With HSE06 on r2SCAN geometries, we obtain for an O atom (bonded to 2 In and 1 Ga; 3.96 Å from the defect) at an O vacancy holding one H (charge -1; as H on metal; the missing O was bonded to 2 Ga and 1 Zn; nearest metals Ga at 1.9 Å, Zn at 2.1 Å, Ga at 2.7 Å, Ga at 3.1 Å and Zn at 3.4 Å) in am-InGaZnO4 (remark: such values missed their lab check; a learned potential made the glass; it may ionize in a larger cell; metals trap two of the electrons, and in HSE06 such forms are almost never as stable as charge +1) a quadrupole coupling C_Q of ¹⁷O of 4.17 MHz.